Computed values

Calculations on interstitial Ir in baddeleyite-type HfO2 (net spin 0 μB at charge +1 and 1 μB at charge 0) with r2SCAN (remark: one charge is never the lowest (negative U); from an extrapolated curve; such barriers missed their lab check, and real ones can be far lower) yield a classical barrier to electron trapping by the defect in charge state +1, from configuration-coordinate curves of 0.18 eV and a Marcus barrier for electron capture in charge state +1 of 0.20 eV.